First-principles data

orthorhombic gallium(III) iodide in Cmc2_1
functional: HSE06
calculated bandgap energy: 3.22 eV

orthorhombic InZnSbO5 in Cmc2_1
functional: HSE06
calculated bandgap energy: 2.77 eV

orthorhombic HgCaSe2 in Pnnm
functional: HSE06
calculated bandgap energy: 2.77 eV

tetragonal Al2BaTe4 in P4/nbm
functional: HSE06
calculated bandgap energy: 2.26 eV

tetragonal Al5Ru12Zr9Cs2Sb2 in P-4m2
functional: PBEsol
calculated bandgap energy: 0.00 eV

LaMnSi in Pnma
functional: HSE06
calculated bandgap energy: 0.00 eV

triclinic WNb5Li6OF35 in P1
functional: G0W0 with spin-orbit coupling
calculated bandgap energy: 8.11 eV

tetragonal AlLi2BS4 in I-4
functional: HSE06
calculated bandgap energy: 4.06 eV

rhombohedral ScBaKPoO6 in R-3m
functional: HSE06
calculated bandgap energy: 3.14 eV

monoclinic Sr5O10As2 in P2_1
functional: HSEsol
calculated bandgap energy: 4.27 eV

tetragonal BeCdTe2 in I-42d
functional: DD-r²SCANH with spin-orbit coupling
calculated bandgap energy: 2.74 eV

tetragonal MgBaSi4O10 in P4/ncc
functional: HSE06
calculated bandgap energy: 6.21 eV

cubic Sn2Cs2O3 in I2_13
functional: r2SCAN
calculated bandgap energy: 1.81 eV

rhombohedral InLaSe2 in R-3m
functional: G0W0 with spin-orbit coupling
calculated bandgap energy: 1.91 eV

marcasite-type FeSe2 in Pnnm
functional: HSE06
calculated bandgap energy: 1.58 eV
experimental value: band gap 0.9 eV

tetragonal AuAg32Li7F40 in P4
functional: HSE06
calculated bandgap energy: 0.00 eV

tetragonal Ta2Zn2NF11 in I4/mmm
functional: HSE06
calculated bandgap energy: 5.44 eV

cubic Nb4Sc4Ba7KO24 in P-43m
functional: PBEsol
calculated bandgap energy: 0.00 eV

Ag15Cu8Cd(PO4)8 in P1
functional: r2SCAN
calculated bandgap energy: 0.00 eV

monoclinic CdHg2Se3 in Cc
functional: HSE06
calculated bandgap energy: 0.37 eV

monoclinic Y2SnC4N8 in P2_1/m
functional: HSE06
calculated bandgap energy: 2.11 eV

triclinic Sn13AcLaBa13O42 in P1
functional: B3LYP
calculated bandgap energy: 3.09 eV

monoclinic ZrHf2O6 in P2_1/c
functional: HSE06
calculated bandgap energy: 5.44 eV

delafossite AgLuO2
functional: HSE06
calculated bandgap energy: 3.50 eV

triclinic CuGa2O4H in P1
functional: r²SCAN+D4
calculated bandgap energy: 0.59 eV

triclinic Ca4Ge3SiB8O24 in P-1
functional: r2SCAN
calculated bandgap energy: 5.62 eV

monoclinic CrGaO4 in C2/m
functional: HSE06
calculated bandgap energy: 3.08 eV

hexagonal Al4SeS3 in P6_3/mmc
functional: DD-RSH-CAM with spin-orbit coupling
calculated bandgap energy: 2.45 eV

monoclinic Al2Te2S in Cc
functional: HSE06
calculated bandgap energy: 3.13 eV

monoclinic Y3DyS6 in P2_1/m
functional: HSE06
remark: 4f levels left out
calculated bandgap energy: 1.53 eV

monoclinic Na5SiO3N in P2_1/m
functional: GW (G0W0@r²SCAN)
calculated bandgap energy: 3.98 eV

tetragonal elemental silicon in P4_2/ncm
functional: HSE06
calculated bandgap energy: 1.37 eV
experimental value: Si (diamond structure, Fd-3m): band gap 1.1 eV (0 K)